Calculated properties

| formula | case | method | remark | theoretical thin-slab band gap including surface states at the transition state [eV] |
|---|---|---|---|---|
| α-cristobalite SiO2(101) at a single-silanol coverage of 4.9 groups/nm² | etch step (*O)SiF3 + ClF3(g) → *OClF2 + SiF4(g) (ClF3 breaking the last Si-O back bond; once the site has reacted with 2 HF), 1.63 nm² surface cell | r²SCAN+rVV10 | the saddle covers only a later part of the step | 3.04 |